Simulation summary

compound  space group  system  method  remark  result
Cu₃Zn  Pm-3m  Li on the Cu site, substituted fraction x = 1/24  SevenNet-l3i5 (machine-learned potential)  -  energy of substitution -0.27 eV
BaAg₂GaSn (100)  P4/nmm  7.1 Å thick film  HSE06 hybrid DFT  doubtful  average DOS within approximately ±0.2 eV of the Fermi level 0.383 states/eV per atom
LaY₄Al₅  P4/mmm  -  r2SCAN+SOC  doubtful: it includes the strain energy of another functional's geometry  heat of formation -0.45 eV/atom
Sn3SiGe  Imm2  -  PET-OMAD-S (machine-learned potential)  -  atomic volume 28.7 Å³ per atom
YScAgCu (110)  F-43m  9.7 Å thick film  r2SCAN meta-GGA  -  average DOS within approximately ±0.2 eV of the Fermi level 0.883 states/eV per atom
BaPtCu  P-6m2  Au on the Pt site, substituted fraction x = 1/8  HSE06 hybrid DFT  -  average DOS within approximately ±0.4 eV of the Fermi level 0.292 states/eV per atom
ordered In₀.₈Ga₀.₂As (100)  I-4  19.0 Å thick film  DFT (PBEsol)  -  electron affinity (EA) 4.03 eV
ScRhNiZn  F-43m  Co on the Ni site, substituted fraction x = 1/8  DFT (PBEsol)  -  energy of substitution 0.24 eV
Sc₂S₂Se (100)  Immm  3.7 Å thick film  HSE06 hybrid DFT  -  theoretical lowest direct band-gap energy E_dir 2.699 eV
Au₂InSn₃  P-6m2  -  DFT (PBEsol)  -  average DOS within approximately ±0.4 eV of the Fermi level 0.449 states/eV per atom
Rb₃LuF₆ (010)  C2/m  13.1 Å thick film  HISS  doubtful: it includes the strain energy of another functional's geometry  surface energy 0.25 J/m²
Se₂S  P1  neutral Se on the S site (site 1 of 2), periodic cell with 36 atoms  r2SCAN+D3(BJ)  -  average outward relaxation of the first-neighbor shell around the defect 0.103 angstrom; largest atomic shift in the host crystal 0.110 angstrom
cubic SrTiO₃  Pm-3m  Zr on the Sr site, 25% Zr substitution  revTPSS  doubtful: the cells may differ in a second way, such as a distortion that only some of them made, so their differences needn't come from the stated change  total spin magnetic moment of the cell 0.024 Bohr magnetons; largest local spin magnetic moment μ_spin 0.009 Bohr magnetons
MgTiCuIn (110)  P4mm  6.4 Å thick film  DFT (PBEsol)  -  WF 3.99 eV
Ca₅MgS₆  C2/m  -  MACE-MPA-0 (machine-learned potential)  -  compression modulus 58 GPa
Au₄Ag₄Sn  I4/mmm  neutral Ag monovacancy, periodic cell with 27 atoms  MS-B86bl  -  average DOS within approximately ±0.4 eV of the Fermi level 0.289 states/eV per atom
γ′-Pt₃Al  -  Ti on the Pt site, 4.17% Ti substitution  DFT (PBEsol)  -  average DOS within approximately ±0.4 eV of the Fermi level 0.454 states/eV per atom
Ba2HfFeO6  Fm-3m  neutral Ba vacancy, 30-atom cell, from the pure elements  r2SCAN meta-GGA  -  defect formation enthalpy ΔHf 8.62 eV
Hf₄ZrCu  P4/mmm  Ti on the Zr site, substituted fraction x = 1/4  DFT (PBEsol)  -  energy of substitution 0.24 eV
ordered In₀.₂₅Ga₀.₇₅As  Pm  -  r2SCAN meta-GGA  -  a-axis lattice constant 6.715 angstrom; unit cell dimension b 4.066 angstrom; lattice constant c 7.068 angstrom
Cs₂MnF₂Cl₄ (100)  I4/mmm  13.8 Å thick film  HSE06 hybrid DFT  -  surface energy 0.09 J/m²
trigonal LiNbO₃  -  La on the Nb site, substituted fraction x = 1/8  mBEEF  -  total spin magnetic moment of the cell 2 Bohr magnetons; largest local spin magnetic moment μ_spin 0.546 Bohr magnetons
YScFe₂CGe₂ (010)  Cm  9.6 Å thick film  DFT (PBEsol)  -  average DOS within approximately ±0.2 eV of the Fermi level 0.748 states/eV per atom; spin polarisation of the electronic states near the Fermi level -7.01 %; largest local spin magnetic moment μ_spin 0.962 Bohr magnetons
AgRa2ReO6  Fm-3m  -  HSE06 hybrid DFT  -  theoretical band-gap energy 2.20 eV
LaAg2Al2  P4/nmm  (100) surface, 6.6 Å film  GAM  -  WF 3.43 eV
CsKPdH₄  I-4m2  Sr on the Cs site, substituted fraction x = 1/4  DFT (PBEsol)  -  energy of substitution -0.78 eV
LaYAgAl (110)  P4mm  5.0 Å thick film  r2SCAN meta-GGA  -  mean distance to the closest neighbouring atom 2.980 angstrom; film thickness measured between the outermost atomic centers 2.849 angstrom; closest atom–atom distance 2.883 angstrom
MgB2S4  I4/m  (101) surface, 12.3 Å film  r2SCAN+D3(BJ)-ATM  -  theoretical lowest direct band-gap energy E_dir 2.831 eV
WMoGe2Si2  P4/mmm  neutral Si-on-Mo antisite, 24-atom cell, from the pure elements  DFT (PBEsol)  -  defect formation enthalpy ΔHf 4.44 eV
YRh₂NiB  P2/m  Cu on the Ni site, substituted fraction x = 1/6  HSE06 hybrid DFT  -  energy of substitution 0.88 eV
ordered In₀.₅Al₀.₅Sb (11-20)  R3m  9.0 Å thick film  PBEsol+D3  doubtful: it includes the strain energy of another functional's geometry  surface energy 0.66 J/m²
CoPtNi₂  I4/mmm  -  MS0  -  average DOS within approximately ±0.4 eV of the Fermi level 0.733 states/eV per atom; spin polarisation of the electronic states near the Fermi level -55.67 %; largest local spin magnetic moment μ_spin 2.030 Bohr magnetons